DFT results

interstitial F at the metastable form of the coincidence interface of C54 TiSi2(001) with N-terminated TiN(111), most stable site, one solute atom per 1.38 nm², matched at 7:19 surface cells, rotated by 4.2°, TiN strained by -3.1% and -3.6%, with a the shortest axis and c the longest | r2SCAN (remark: an idealized interface, with no sites tried inside the TiN; the clean interface may be only metastable) | shortest F-Si distance from the solute 1.70 Å | shortest F-Ti distance from the solute 2.22 Å | net atomic charge of the F solute (Bader) -0.92 e | Voronoi volume of the F solute 13.2 Å^3